unsupported (101) nanosheet comprising 6 cationic layers of t-Hf0.5Zr0.5O2 (P42/nmc), indexed on a 3.6 × 3.6 × 5.2 Å cell, Hf and Zr in alternate planes, bare, doped with 2 Ga for Hf and 1 O vacancy per 45 Å² cell, dopants in the outermost cation layer
functional: LDA on r2SCAN+rVV10 geometries
remark: the same calculation in r2SCAN+rVV10 missed its lab check; the doped film is only metastable; the doped film is only metastable with the dopants in the middle
Ga segregation energy relative to the film centre, negative when favourable: -0.474 eV per Ga